Simulation summary

compound & symmetry & case & method & remark & result & observed \\
\hline
12H-CdI$_2$ & No. 164 & - & HSE06+D3 & - & lattice parameter a 4.275 Å; lattice parameter c 42.33 Å; ρ 5.445 g/cm3; mean nearest-neighbour (NN) spacing 3.001 Å; average interlayer distance d 7.056 Å & CdI2 (α): density = 5.67 g/cm³ \\
SrAgZnSi$_2$ (strontium silver zinc silicide) & No. 119 & (100) slab, 6.4 Å film & DFT-r2SCAN & - & electronic density of states near the Fermi level (within about 0.2 eV) 0.419 states/eV per atom & - \\
D1a MoNi$_4$ & - & (101) slab, 6.0 Å film & BEEF-vdW & doubtful: it includes the strain energy of another functional's geometry & specific surface energy 2.72 J m-2 & - \\
ordered Ba$_{0.5}$Sr$_{0.5}$Te & No. 166 & - & DFT-r2SCAN & - & directionally averaged hole effective mass (harmonic mean) 0.404 m_0 & - \\
AcCN$_2$F & No. 11 & (010) slab, 12.3 Å film & r²SCAN+SOC & - & ionization potential (IP) 4.71 eV & - \\
CaLaO$_4$ (calcium lanthanum oxide) & No. 8 & (010) slab, 6.0 Å film & DFT-PBEsol & - & specific surface energy 0.79 J m-2 & - \\
Ba$_4$CaZn intermetallic & No. 123 & (110) slab, 8.7 Å film & DFT-r2SCAN & - & mean nearest-neighbour (NN) spacing 3.766 Å; film thickness t from the outermost nuclear positions 6.442 Å; minimum interatomic distance 3.352 Å & - \\
Pd$_2$P (palladium phosphide) & No. 225 & - & PET-OMat-S (machine-learned potential) & - & speed of sound (longitudinal, polycrystalline) 4.623 km s⁻¹; shear sound speed (polycrystalline) 1.656 km s⁻¹; Debye temperature from elastic constants 223.8 K & - \\